Computed values

HSE06 gives orthorhombic MnFe2Pb3 (Cmmm, #65) a net moment of 1.59 μB per atom.
r2SCAN predicts that hexagonal ZrNi7 (P-6m2, #187) has a net moment of 0.30 μB per atom.
r2SCAN gives hexagonal Y3MnAl3Ga2 (P-62m, #189) a net moment of 0.32 μB per atom.
PBEsol+SOC predicts that rhombohedral MnIr2Sn4 (R-3m, #166) (remark: not the ground state) has a net moment of 0.48 μB per atom.